Calculated properties

- ilmenite-type zinc metasilicate: Boltzmann equation in r2SCAN fractional contribution of intermode tunnelling to κph at room temperature from the phonon Boltzmann equation in r2SCAN 3.59 %, ratio of κL in the most conductive direction to that in the least conductive at room temperature (Boltzmann transport, r²SCAN) 1.72, smallest eigenvalue of the κL tensor at room temperature (r2SCAN-BTE) 8.47 W m⁻¹ K⁻¹, mean relative spectral width of the phonon modes at room temperature from Boltzmann transport theory at the r²SCAN level 1.39 %, mean phonon thermal conductivity at room temperature calculated with the r2SCAN functional 12.6 W m⁻¹ K⁻¹
- CrVO₂(OH)₂ (Pmn2₁, #31): Boltzmann equation in r2SCAN+rVV10 fractional contribution of intermode tunnelling to κph at room temperature from the phonon Boltzmann equation in r2SCAN 1.97 %, mean relative phonon linewidth at room temperature (dispersion-corrected r2SCAN) 1.3 %
- Na₇BiMg₂HgTeO₁₂ (C2, #5): Boltzmann equation in r2SCAN fractional contribution of intermode tunnelling to κph at room temperature from the phonon Boltzmann equation in r2SCAN 24.44 %, ratio of κL in the most conductive direction to that in the least conductive at room temperature (Boltzmann transport, r²SCAN) 1.33, smallest eigenvalue of the κL tensor at room temperature (r2SCAN-BTE) 1.54 W m⁻¹ K⁻¹, mode-averaged phonon linewidth normalized by frequency at room temperature with the r2SCAN meta-GGA 3.3 %, mean phonon thermal conductivity at room temperature calculated with the r2SCAN functional 1.79 W m⁻¹ K⁻¹
- PtHfO₄ (P2/c, #13): Boltzmann equation in r2SCAN fractional contribution of intermode tunnelling to κph at room temperature from the phonon Boltzmann equation in r2SCAN 1.11 %, ratio of κL in the most conductive direction to that in the least conductive at room temperature (Boltzmann transport, r²SCAN) 1.32, smallest eigenvalue of the κL tensor at room temperature (r2SCAN-BTE) 17.39 W m⁻¹ K⁻¹, mean relative spectral width of the phonon modes at room temperature from Boltzmann transport theory at the r²SCAN level 0.85 %, average κL at room temperature (BTE, r2SCAN) 19.30 W m⁻¹ K⁻¹
- HfZr₃O₈ (I-42m, #121): Boltzmann equation in r2SCAN fractional contribution of intermode tunnelling to κph at room temperature from the phonon Boltzmann equation in r2SCAN 23.01 %, r2SCAN anisotropy ratio (max/min) of the lattice thermal conductivity κL at room temperature 1.2, r2SCAN phonon thermal conductivity κph in the direction of poorest heat conduction at room temperature 3.03 W m⁻¹ K⁻¹, mode-averaged phonon linewidth normalized by frequency at room temperature with the r2SCAN meta-GGA 6.1 %, average κL at room temperature (BTE, r2SCAN) 3.54 W m⁻¹ K⁻¹
- CuCd₂GaS₄ (Cm, #8): Boltzmann equation in r2SCAN fractional contribution of intermode tunnelling to κph at room temperature from the phonon Boltzmann equation in r2SCAN 4.93 %, ratio of κL in the most conductive direction to that in the least conductive at room temperature (Boltzmann transport, r²SCAN) 1.61, smallest eigenvalue of the κL tensor at room temperature (r2SCAN-BTE) 1.89 W m⁻¹ K⁻¹, mean relative spectral width of the phonon modes at room temperature from Boltzmann transport theory at the r²SCAN level 4.27 %, mean phonon thermal conductivity at room temperature calculated with the r2SCAN functional 2.5 W m⁻¹ K⁻¹
- ScSbO₄ (Pnc2, #30): Boltzmann equation in r2SCAN fractional contribution of intermode tunnelling to κph at room temperature from the phonon Boltzmann equation in r2SCAN 1.60 %, ratio of κL in the most conductive direction to that in the least conductive at room temperature (Boltzmann transport, r²SCAN) 1.12, smallest eigenvalue of the κL tensor at room temperature (r2SCAN-BTE) 17.58 W m⁻¹ K⁻¹, mean relative spectral width of the phonon modes at room temperature from Boltzmann transport theory at the r²SCAN level 0.93 %, average κL at room temperature (BTE, r2SCAN) 18.49 W m⁻¹ K⁻¹
- Co3RhSn3Ge3Te6 (R-3): Boltzmann equation in r2SCAN fractional contribution of intermode tunnelling to κph at room temperature from the phonon Boltzmann equation in r2SCAN 5.97 %, ratio of κL in the most conductive direction to that in the least conductive at room temperature (Boltzmann transport, r²SCAN) 1.09, smallest eigenvalue of the κL tensor at room temperature (r2SCAN-BTE) 3.12 W m⁻¹ K⁻¹, mean relative spectral width of the phonon modes at room temperature from Boltzmann transport theory at the r²SCAN level 0.70 %, average κL at room temperature (BTE, r2SCAN) 3.30 W m⁻¹ K⁻¹
- AgZn₂AlO₄ (I-42m, #121): Boltzmann equation in r2SCAN fractional contribution of intermode tunnelling to κph at room temperature from the phonon Boltzmann equation in r2SCAN 5.23 %, r2SCAN anisotropy ratio (max/min) of the lattice thermal conductivity κL at room temperature 1.2, r2SCAN phonon thermal conductivity κph in the direction of poorest heat conduction at room temperature 3.70 W m⁻¹ K⁻¹, mode-averaged phonon linewidth normalized by frequency at room temperature with the r2SCAN meta-GGA 2.4 %, average κL at room temperature (BTE, r2SCAN) 4.23 W m⁻¹ K⁻¹
- Ba₂AuP (Cmcm, #63): Boltzmann equation in r2SCAN+rVV10 fractional contribution of intermode tunnelling to κph at room temperature from the phonon Boltzmann equation in r2SCAN 4.86 %, mean relative spectral width of the phonon modes at room temperature from Boltzmann transport theory at the r²SCAN level 2.47 %
- HgGaAlSiAs4 (P-421m): Boltzmann equation in r2SCAN+rVV10 fractional contribution of intermode tunnelling to κph at room temperature from the phonon Boltzmann equation in r2SCAN 1.96 %, ratio of κL in the most conductive direction to that in the least conductive at room temperature (Boltzmann transport, r²SCAN) 1.30, smallest eigenvalue of the κL tensor at room temperature (r2SCAN-BTE) 5.26 W m⁻¹ K⁻¹, mean relative spectral width of the phonon modes at room temperature from Boltzmann transport theory at the r²SCAN level 0.91 %, average κL at room temperature (BTE, r2SCAN) 6.31 W m⁻¹ K⁻¹, average κ_lat (r2SCAN+vdW, 300 K, grain size 50 nm) 2.6 W m⁻¹ K⁻¹
- AcHO (Pnma, #62): Boltzmann equation in r2SCAN fractional contribution of intermode tunnelling to κph at room temperature from the phonon Boltzmann equation in r2SCAN 1.95 %, ratio of κL in the most conductive direction to that in the least conductive at room temperature (Boltzmann transport, r²SCAN) 1.56, smallest eigenvalue of the κL tensor at room temperature (r2SCAN-BTE) 6.39 W m⁻¹ K⁻¹, mean relative spectral width of the phonon modes at room temperature from Boltzmann transport theory at the r²SCAN level 1.72 %, mean phonon thermal conductivity at room temperature calculated with the r2SCAN functional 8.5 W m⁻¹ K⁻¹
- Ge₃SiTe₆ (P1, #1): Boltzmann equation in r2SCAN+rVV10 fractional contribution of intermode tunnelling to κph at room temperature from the phonon Boltzmann equation in r2SCAN 13.00 %, ratio of κL in the most conductive direction to that in the least conductive at room temperature (Boltzmann transport, r²SCAN) 2.22, smallest eigenvalue of the κL tensor at room temperature (r2SCAN-BTE) 0.38 W m⁻¹ K⁻¹, mean relative spectral width of the phonon modes at room temperature from Boltzmann transport theory at the r²SCAN level 1.80 %, average κL at room temperature (BTE, r2SCAN) 0.63 W m⁻¹ K⁻¹
- PtS (P42/m): Boltzmann equation in r2SCAN fractional contribution of intermode tunnelling to κph at room temperature from the phonon Boltzmann equation in r2SCAN 0.30 %, ratio of κL in the most conductive direction to that in the least conductive at room temperature (Boltzmann transport, r²SCAN) 1.09, smallest eigenvalue of the κL tensor at room temperature (r2SCAN-BTE) 30.02 W m⁻¹ K⁻¹, mean relative spectral width of the phonon modes at room temperature from Boltzmann transport theory at the r²SCAN level 0.15 %, mean phonon thermal conductivity at room temperature calculated with the r2SCAN functional 31.9 W m⁻¹ K⁻¹
- Tm₃YO₆ (Pm, #6): Boltzmann equation in r2SCAN fractional contribution of intermode tunnelling to κph at room temperature from the phonon Boltzmann equation in r2SCAN 13.00 %, mean relative spectral width of the phonon modes at room temperature from Boltzmann transport theory at the r²SCAN level 3.00 %, mean phonon thermal conductivity at room temperature calculated with the r2SCAN functional 4.3 W m⁻¹ K⁻¹
- ScIn(BO₃)₂ (R-3, #148): Boltzmann equation in r2SCAN fractional contribution of intermode tunnelling to κph at room temperature from the phonon Boltzmann equation in r2SCAN 2.08 %, ratio of κL in the most conductive direction to that in the least conductive at room temperature (Boltzmann transport, r²SCAN) 1.17, smallest eigenvalue of the κL tensor at room temperature (r2SCAN-BTE) 12.61 W m⁻¹ K⁻¹, mean relative spectral width of the phonon modes at room temperature from Boltzmann transport theory at the r²SCAN level 1.10 %, average κL at room temperature (BTE, r2SCAN) 14.00 W m⁻¹ K⁻¹, direction-averaged κL (r2SCAN, 300 K, 20 nm grains) 4.9 W m⁻¹ K⁻¹